| Formula | Symmetry | Theory | Result |
|---|---|---|---|
| CsCuPuS3 | Cmcm | r2SCAN+rVV10 | mean Bader charge (Cs) 0.82 e; mean Bader charge (Cu) 0.48 e; mean Bader charge (Pu) 1.90 e; mean Bader charge (S) -1.07 e |
| La5PdGa2 | Pbam | r²SCAN | mean Bader charge (La) 1.08 e; mean Bader charge (Pd) -1.89 e; mean Bader charge (Ga) -1.74 e |
| Sc3PtGaAl2Ge2 | Amm2 | r²SCAN | mean Bader charge (Sc) 1.51 e; mean Bader charge (Pt) -3.35 e; mean Bader charge (Ga) -0.10 e; mean Bader charge (Al) 1.63 e; mean Bader charge (Ge) -2.17 e |
| V2RhPd2Pt | Pmc21 | r²SCAN | mean Bader charge (V) 1.22 e; mean Bader charge (Rh) -0.46 e; mean Bader charge (Pd) -0.52 e; mean Bader charge (Pt) -0.94 e |
| Fe2NbGa | P4/mmm | r²SCAN | mean Bader charge (Fe) -0.27 e; mean Bader charge (Nb) 0.80 e; mean Bader charge (Ga) -0.26 e |
| Co5Ga3Ge2 | Cmcm | r²SCAN | mean Bader charge (Co) -0.18 e; mean Bader charge (Ga) 0.31 e; mean Bader charge (Ge) -0.02 e |
| YNbB4 | Immm | r²SCAN | mean Bader charge (Y) 1.58 e; mean Bader charge (Nb) 1.33 e; mean Bader charge (B) -0.73 e |
| Ca3MnNb3N8 | R-3m | r²SCAN | mean Bader charge (Ca) 1.44 e; mean Bader charge (Mn) 1.60 e; mean Bader charge (Nb) 2.36 e; mean Bader charge (N) -1.62 e |
| C8H28Cl8N4O2Sn | P-1 | r2SCAN+rVV10 | mean Bader charge (N) -1.11 e; mean Bader charge (H) 0.28 e; mean Bader charge (Sn) 2.14 e; mean Bader charge (C) 0.27 e; mean Bader charge (O) -1.24 e; mean Bader charge (Cl) -0.66 e |
| YMg2Au3 | P-3m1 | r²SCAN | mean Bader charge (Y) 1.79 e; mean Bader charge (Mg) 1.58 e; mean Bader charge (Au) -1.65 e |
| BaAgAu4In2 | R-3m | r²SCAN | mean Bader charge (Ba) 1.36 e; mean Bader charge (Ag) 0.18 e; mean Bader charge (Au) -0.71 e; mean Bader charge (In) 0.66 e |
| Y2Sc2Rh | C2/c | r²SCAN | mean Bader charge (Y) 0.95 e; mean Bader charge (Sc) 0.74 e; mean Bader charge (Rh) -3.01 e |
| La4AgC | C2/c | r²SCAN | mean Bader charge (La) 0.89 e; mean Bader charge (Ag) -1.58 e; mean Bader charge (C) -1.97 e |
| Fe15O16 | P1 | r2SCAN+U | mean Bader charge (Fe) 1.47 e; mean Bader charge (O) -1.38 e |
| ZnIBr2 | P1 | r2SCAN+rVV10 | mean Bader charge (Zn) 0.99 e; mean Bader charge (I) -0.01 e; mean Bader charge (Br) -0.49 e |
| Na3NdPm2S6 | C2/m | r²SCAN | mean Bader charge (Na) 0.87 e; mean Bader charge (Nd) 1.96 e; mean Bader charge (Pm) 1.95 e; mean Bader charge (S) -1.41 e |
| TlAlSe2 | I4/mcm | r2SCAN+rVV10 | mean Bader charge (Tl) 0.58 e; mean Bader charge (Al) 2.22 e; mean Bader charge (Se) -1.40 e |
| HgAuI3 | P-1 | r2SCAN+rVV10 | mean Bader charge (Hg) 0.45 e; mean Bader charge (Au) 0.02 e; mean Bader charge (I) -0.15 e |
| KEuMnO3 | Cmcm | r2SCAN+U | mean Bader charge (K) 0.85 e; mean Bader charge (Eu) 1.92 e; mean Bader charge (Mn) 1.37 e; mean Bader charge (O) -1.38 e |
| Zr2NiIn5 | P42/mnm | r²SCAN | mean Bader charge (Zr) 1.19 e; mean Bader charge (Ni) -0.92 e; mean Bader charge (In) -0.29 e |
| C13H21Cl2FN2Pd | P-1 | r2SCAN+rVV10 | mean Bader charge (N) -1.00 e; mean Bader charge (H) 0.06 e; mean Bader charge (Pd) 0.62 e; mean Bader charge (C) 0.11 e; mean Bader charge (Cl) -0.28 e; mean Bader charge (F) -0.78 e |
| LiLa2AgO2S2 | P-4m2 | r²SCAN | mean Bader charge (Li) 0.88 e; mean Bader charge (Ag) 0.18 e; mean Bader charge (La) 2.07 e; mean Bader charge (O) -1.34 e; mean Bader charge (S) -1.26 e |
| Pd8SiTe2 | C2/m | r²SCAN | mean Bader charge (Pd) -0.18 e; mean Bader charge (Si) 0.87 e; mean Bader charge (Te) 0.28 e |
| LaTaON2 | P21/c | r²SCAN | mean Bader charge (La) 2.03 e; mean Bader charge (Ta) 2.71 e; mean Bader charge (O) -1.37 e; mean Bader charge (N) -1.69 e |